With SevenNet-l3i5 (machine-learned potential), we obtain for LaPdNiGe2 (P4/nmm) a C44 of 39.65 GPa, a Poisson's ratio (Hill) of 0.372, a longitudinal sound speed in the polycrystalline material of 4.375 km s⁻¹, a shear sound speed (polycrystalline) of 1.972 km s⁻¹ and a θ_D^el of 250.5 K.

Calculations on Cu₂Ta (P6/mmm) with HSE06 yield a mean density of states in a window of roughly ±0.2 eV centred on E_F of 0.234 states/eV per atom and an average electron speed at the Fermi level of 6.670 10⁵ m/s.